monoclinic Ca₄SnSe₅ (space group C2/m)
functional: r²SCAN+rVV10 and r²SCAN
strongest infrared line: 183 cm-1
strongest infrared line's intensity: 812 km/mol
total infrared intensity: 3384 km/mol
highest polar longitudinal frequency: 256 cm-1

cubic CaSnF₆ (space group Fm3̄m)
functional: r²SCAN
strongest infrared line: 568 cm-1
strongest infrared line's intensity: 1300 km/mol
total infrared intensity: 2012 km/mol
highest polar longitudinal frequency: 643 cm-1

Ag2CuAsS4 (space group I-4)
functional: r²SCAN
strongest infrared line: 347 cm-1
strongest infrared line's intensity: 595 km/mol
total infrared intensity: 1469 km/mol
highest polar longitudinal frequency: 363 cm-1

rhombohedral Cs₂KVF₆ (space group R3̄m)
functional: r²SCAN+U and HSE06
strongest infrared line: 488 cm-1
strongest infrared line's intensity: 1023 km/mol
total infrared intensity: 2168 km/mol
highest polar longitudinal frequency: 554 cm-1

orthorhombic MnSiON (space group Pca2₁)
functional: r²SCAN+U and HSE06
strongest infrared line: 970 cm-1
strongest infrared line's intensity: 875 km/mol
total infrared intensity: 3886 km/mol
highest polar longitudinal frequency: 1068 cm-1

monoclinic K₂HfF₆ (space group C2/c)
functional: r²SCAN
strongest infrared line: 428 cm-1
strongest infrared line's intensity: 390 km/mol
total infrared intensity: 1930 km/mol
highest polar longitudinal frequency: 549 cm-1

rhombohedral MgHfO₃ (space group R3c)
functional: r²SCAN
strongest infrared line: 408 cm-1
strongest infrared line's intensity: 1116 km/mol
total infrared intensity: 4693 km/mol
highest polar longitudinal frequency: 745 cm-1

hexagonal BaCl₂
functional: r²SCAN+rVV10 and r²SCAN
strongest infrared line: 135 cm-1
strongest infrared line's intensity: 104 km/mol
total infrared intensity: 442 km/mol
highest polar longitudinal frequency: 231 cm-1

monoclinic La₃ONS₂ (space group C2/m)
functional: r²SCAN
strongest infrared line: 289 cm-1
strongest infrared line's intensity: 1285 km/mol
total infrared intensity: 6795 km/mol
highest polar longitudinal frequency: 600 cm-1

cubic AlSb
functional: r²SCAN+rVV10 and r²SCAN
strongest infrared line: 317 cm-1
strongest infrared line's intensity: 450 km/mol
total infrared intensity: 450 km/mol
highest polar longitudinal frequency: 337 cm-1
experiment: zone-centre LO phonon = 42.1 meV (single crystal, 300 K, p-type, infrared reflectivity)

triclinic CrO(SeO₄) (space group P1̄)
functional: r²SCAN and PBEsol+U
strongest infrared line: 647 cm-1
strongest infrared line's intensity: 1874 km/mol
total infrared intensity: 7272 km/mol
highest polar longitudinal frequency: 937 cm-1

Ba7Cl2F12 (space group P-6)
functional: r²SCAN
strongest infrared line: 193 cm-1
strongest infrared line's intensity: 981 km/mol
total infrared intensity: 4621 km/mol
highest polar longitudinal frequency: 355 cm-1

TlFeF3 (space group Cmmm)
functional: r²SCAN+U and HSE06
strongest infrared line: 183 cm-1
strongest infrared line's intensity: 190 km/mol
total infrared intensity: 1322 km/mol
highest polar longitudinal frequency: 471 cm-1

trigonal Cd₅Te₄Se (space group P3m1)
functional: r²SCAN+rVV10 and r²SCAN
strongest infrared line: 145 cm-1
strongest infrared line's intensity: 461 km/mol
total infrared intensity: 1255 km/mol
highest polar longitudinal frequency: 192 cm-1

rhombohedral FeZr₃F₁₅ (space group R3̄c)
functional: r²SCAN+U and HSE06
strongest infrared line: 471 cm-1
strongest infrared line's intensity: 2507 km/mol
total infrared intensity: 9628 km/mol
highest polar longitudinal frequency: 662 cm-1

rhombohedral Ba₆SnNb₄O₁₈ (space group R3̄m)
functional: r²SCAN
strongest infrared line: 228 cm-1
strongest infrared line's intensity: 6936 km/mol
total infrared intensity: 34417 km/mol
highest polar longitudinal frequency: 853 cm-1

diaboleite (Pb₂Cu(OH)₄Cl₂)
functional: r²SCAN+rVV10 and HSE06
strongest infrared line: 3626 cm-1
strongest infrared line's intensity: 2319 km/mol
total infrared intensity: 6867 km/mol
highest polar longitudinal frequency: 3652 cm-1

MgCdGe2P4 (space group I-4)
functional: r²SCAN
strongest infrared line: 375 cm-1
strongest infrared line's intensity: 858 km/mol
total infrared intensity: 2670 km/mol
highest polar longitudinal frequency: 404 cm-1

HfZr3S8 (space group R-3m)
functional: r²SCAN+rVV10 and r²SCAN
strongest infrared line: 158 cm-1
strongest infrared line's intensity: 8209 km/mol
total infrared intensity: 9355 km/mol
highest polar longitudinal frequency: 345 cm-1

tetragonal Y₂MoO₆ (space group P4₂/mnm)
functional: r²SCAN
strongest infrared line: 484 cm-1
strongest infrared line's intensity: 3363 km/mol
total infrared intensity: 14223 km/mol
highest polar longitudinal frequency: 754 cm-1

cubic CrPTe (space group P2₁3)
functional: r²SCAN and PBEsol+U
strongest infrared line: 310 cm-1
strongest infrared line's intensity: 57.1 km/mol
total infrared intensity: 93.5 km/mol
highest polar longitudinal frequency: 333 cm-1

monoclinic BaCaB₂O₅ (space group P2₁/c)
functional: r²SCAN
strongest infrared line: 1091 cm-1
strongest infrared line's intensity: 1618 km/mol
total infrared intensity: 6531 km/mol
highest polar longitudinal frequency: 1471 cm-1

rhombohedral YOF
functional: r²SCAN
strongest infrared line: 413 cm-1
strongest infrared line's intensity: 629 km/mol
total infrared intensity: 1691 km/mol
highest polar longitudinal frequency: 601 cm-1

orthorhombic Ba₄MgGe₂N₆ (space group Fddd)
functional: r²SCAN
strongest infrared line: 386 cm-1
strongest infrared line's intensity: 2689 km/mol
total infrared intensity: 13038 km/mol
highest polar longitudinal frequency: 754 cm-1

cubic ZrVF₆ (space group Fm3̄m)
functional: r²SCAN+U and HSE06
strongest infrared line: 518 cm-1
strongest infrared line's intensity: 2607 km/mol
total infrared intensity: 3035 km/mol
highest polar longitudinal frequency: 652 cm-1

rhombohedral KRhF₆ (space group R3̄)
functional: r²SCAN and HSE06
strongest infrared line: 640 cm-1
strongest infrared line's intensity: 828 km/mol
total infrared intensity: 1576 km/mol
highest polar longitudinal frequency: 698 cm-1

monoclinic YCuS₂ (space group P2/m)
functional: r²SCAN
strongest infrared line: 217 cm-1
strongest infrared line's intensity: 370 km/mol
total infrared intensity: 1485 km/mol
highest polar longitudinal frequency: 333 cm-1

monoclinic AgAlSeS (space group Cc)
functional: r²SCAN
strongest infrared line: 434 cm-1
strongest infrared line's intensity: 365 km/mol
total infrared intensity: 1284 km/mol
highest polar longitudinal frequency: 478 cm-1

In3O3N (space group R-3m)
functional: r²SCAN
strongest infrared line: 313 cm-1
strongest infrared line's intensity: 1682 km/mol
total infrared intensity: 5235 km/mol
highest polar longitudinal frequency: 708 cm-1

monoclinic Ca₂CdTeO₆ (space group P2₁/c)
functional: r²SCAN
strongest infrared line: 411 cm-1
strongest infrared line's intensity: 1021 km/mol
total infrared intensity: 6630 km/mol
highest polar longitudinal frequency: 728 cm-1

gamma-Ge₃N₄
functional: r²SCAN
strongest infrared line: 480 cm-1
strongest infrared line's intensity: 6897 km/mol
total infrared intensity: 9089 km/mol
highest polar longitudinal frequency: 815 cm-1

SrLaMo2O8 (space group I-4)
functional: r²SCAN+U and HSE06
strongest infrared line: 671 cm-1
strongest infrared line's intensity: 3092 km/mol
total infrared intensity: 10798 km/mol
highest polar longitudinal frequency: 885 cm-1